Calculated properties

CdNi<sub>4</sub>Tm in F-43m; r2SCAN; nearest neighbours (Ni–Ni): 2.43 Å; nearest neighbours (Ni–Cd): 2.86 Å; nearest neighbours (Tm–Ni): 2.87 Å
Pu<sub>2</sub>SnTe<sub>6</sub>Tl<sub>3</sub> in C2/m; r²SCAN+rVV10; nearest neighbours (Pu–Te): 3.09 Å; nearest neighbours (Sn–Te): 3.17 Å; nearest neighbours (Tl–Te): 3.39 Å
Al<sub>2</sub>CrCu in P4/mmm; r2SCAN; nearest neighbours (Cu–Al): 2.57 Å; nearest neighbours (Cr–Al): 2.67 Å
Ac<sub>2</sub>HfRb<sub>2</sub>Se<sub>6</sub> in C2/m; r²SCAN+rVV10; nearest neighbours (Hf–Se): 2.70 Å; nearest neighbours (Ac–Se): 3.08 Å; nearest neighbours (Rb–Se): 3.41 Å
ScSiZn<sub>2</sub> in P4/mmm; r2SCAN; nearest neighbours (Sc–Si): 2.76 Å; nearest neighbours (Zn–Zn): 2.76 Å
Ag2GaAl in C2/c; r2SCAN; nearest neighbours (Ag–Al): 2.75 Å; nearest neighbours (Ag–Ga): 2.77 Å
Cu<sub>7</sub>Sc<sub>3</sub>Zn<sub>2</sub> in R-3m; r2SCAN; nearest neighbours (Cu–Cu): 2.46 Å; nearest neighbours (Cu–Zn): 2.49 Å; nearest neighbours (Sc–Cu): 2.85 Å; nearest neighbours (Sc–Zn): 2.89 Å
HfZrIn2 in P4/mmm; r2SCAN; nearest neighbours (Hf–Zr): 3.12 Å; nearest neighbours (In–In): 3.12 Å
CuLu<sub>3</sub>O<sub>6</sub> in P-1; r2SCAN; nearest neighbours (Cu–O): 1.83 Å; nearest neighbours (Lu–O): 2.16 Å
Cs2RbSr2Br7 in I4/mmm; r²SCAN+rVV10; nearest neighbours (Sr–Br): 2.94 Å; nearest neighbours (Cs–Br): 3.51 Å; nearest neighbours (Rb–Br): 4.04 Å
NbPd<sub>5</sub> in Cmmm; r2SCAN; nearest neighbours (Nb–Pd): 2.72 Å; nearest neighbours (Pd–Pd): 2.72 Å
AuNi<sub>4</sub>Y in F-43m; r2SCAN; nearest neighbours (Ni–Ni): 2.43 Å; nearest neighbours (Ni–Au): 2.87 Å; nearest neighbours (Y–Ni): 2.87 Å
Sc5Al4 in C2/m; r2SCAN; nearest neighbours (Al–Al): 2.57 Å; nearest neighbours (Sc–Al): 2.85 Å
B<sub>7</sub>CrHf<sub>3</sub> in Cmcm; r2SCAN; nearest neighbours (B–B): 1.74 Å; nearest neighbours (Cr–B): 2.20 Å; nearest neighbours (Hf–B): 2.47 Å
Fe<sub>2</sub>NbSc in Fm-3m; r2SCAN; nearest neighbours (Nb–Fe): 2.68 Å; nearest neighbours (Sc–Fe): 2.68 Å
H<sub>9</sub>SrTc in P6<sub>3</sub>/mmc; r2SCAN; nearest neighbours (Tc–H): 1.64 Å; nearest neighbours (Sr–H): 2.62 Å
RbFeRhAs2 in I-4m2; r2SCAN; nearest neighbours (Fe–As): 2.41 Å; nearest neighbours (Rh–As): 2.41 Å; nearest neighbours (Rb–As): 3.58 Å
P<sub>2</sub>SY<sub>3</sub> in Immm; r2SCAN; nearest neighbours (Y–P): 2.79 Å; nearest neighbours (Y–S): 2.81 Å
La<sub>2</sub>NTe in Cccm; r²SCAN+rVV10; nearest neighbours (La–N): 2.33 Å; nearest neighbours (La–Te): 3.35 Å
H<sub>8</sub>KN<sub>4</sub>Nd in C2/c; r2SCAN; nearest neighbours (N–H): 1.02 Å; nearest neighbours (Nd–N): 2.45 Å; nearest neighbours (K–N): 2.89 Å
Ba6Au3Sn in P21/m; r2SCAN; nearest neighbours (Ba–Au): 3.25 Å; nearest neighbours (Ba–Sn): 3.58 Å
C<sub>4</sub>SiV<sub>16</sub> in C2/m; r2SCAN; nearest neighbours (V–C): 2.05 Å; nearest neighbours (V–Si): 2.55 Å
C<sub>26</sub>H<sub>20</sub>MnN<sub>10</sub>O<sub>4</sub>S<sub>2</sub> in P-1; r²SCAN+rVV10; nearest neighbours (O–H): 0.98 Å; nearest neighbours (C–H): 1.08 Å; nearest neighbours (C–N): 1.18 Å; nearest neighbours (C–O): 1.35 Å; nearest neighbours (C–C): 1.38 Å; nearest neighbours (C–S): 1.61 Å
Au<sub>2</sub>RhY in I-4m2; r2SCAN; nearest neighbours (Rh–Au): 2.95 Å; nearest neighbours (Y–Au): 2.95 Å; nearest neighbours (Y–Rh): 2.95 Å